DFT-r2SCAN gives ZrTiMoCu (space group No. 216) a unit-cell edge length a of 6.403 angstrom, a theoretical density of 7.554 g/cc and a mean nearest-neighbour (NN) spacing of 2.773 angstrom.
DFT-PBEsol gives MgY3O (space group Pm-3m) a unit-cell edge length a of 4.777 angstrom, a theoretical density of 4.676 g/cc and a mean nearest-neighbour (NN) spacing of 2.587 angstrom.
DFT-r2SCAN predicts that LaAuGa₆ (space group No. 123) (at 15 GPa) has a unit-cell edge length a of 4.309 angstrom, a unit-cell edge length c of 7.437 angstrom, a theoretical density of 9.071 g/cc, a mean nearest-neighbour (NN) spacing of 2.536 angstrom, a shortest center-to-vertex distance in the La coordination polyhedron of 3.212 angstrom and a maximum first-shell bond length around lanthanum of 3.260 angstrom.
DFT-r2SCAN predicts that Ca₃AlO (space group No. 221) has a unit-cell edge length a of 4.821 angstrom, a theoretical density of 2.419 g/cc, a mean nearest-neighbour (NN) spacing of 2.610 angstrom and a mean Al–neighbor distance (12 nearest neighbors) of 3.409 angstrom.